Computed values

[r²SCAN+rVV10] CsMg2BiSe (space group Cmcm): modulus of rigidity (G) = 9 GPa, tensile modulus = 23 GPa
[r2SCAN meta-GGA] Tl2Ti2O7 (space group P2_1): modulus of rigidity (G) = 50 GPa, tensile modulus = 135 GPa
[r²SCAN+rVV10] InO(OH) (space group Pmn21): modulus of rigidity (G) = 68 GPa, tensile modulus = 176 GPa
[r2SCAN meta-GGA] Sc4TiN4 (space group I4/m): modulus of rigidity (G) = 123 GPa, tensile modulus = 301 GPa
[r2SCAN meta-GGA] ScCu3Al2 (space group P6_3/mmc): modulus of rigidity (G) = 68 GPa, tensile modulus = 172 GPa
[r2SCAN meta-GGA] B4As3P (space group I-42m): modulus of rigidity (G) = 145 GPa, tensile modulus = 329 GPa
[r2SCAN meta-GGA] V4SiC3 (space group P6_3/mmc): modulus of rigidity (G) = 154 GPa, tensile modulus = 384 GPa
[r2SCAN meta-GGA] tantalum oxide phosphate (space group Imm2): modulus of rigidity (G) = 91.8 GPa, tensile modulus = 234 GPa